Computed values

With RPBE ΔSCF on r2SCAN+rVV10 geometries, we obtain for a surface Al atom (bonded to 6 Al, and to N of the adsorbate; 0.7 Å above the adsorbate-free surface's top heavy atom) beside the adsorbed product of the step SiH3(NiPr2) → SiH3* + NiPr2* on clean Al(111) (surface concentration Γ = 0.91 nm⁻²) (remark: its lab check passed, but had no case like this; the product may have lower forms) a BE(Al 2p3/2) relative to the Fermi edge with single-line experimental calibration of 72.74 eV and an Al 2p3/2 relative binding energy (substrate line set to zero) of 0.10 eV.

Calculations on a surface Al atom (bonded to 5 O, and to N of the adsorbate; 1.9 Å below the adsorbate-free surface's top heavy atom) beside intact adsorbed EtNH2 on amorphous Al2O3 bearing 7.2 OH groups per square nanometer (surface concentration Γ = 0.90 nm⁻²) with HSE06 ΔSCF on r2SCAN+rVV10 geometries (remark: one small patch, and a learned potential made the glass; the surface is metastable, as it has a lower form; its calibration, in a metal, may not carry over) yield an Al 2p3/2 core-level binding energy (CLBE, from the surface's pre-adsorption vacuum level, aligned to one measured peak) of 79.68 eV.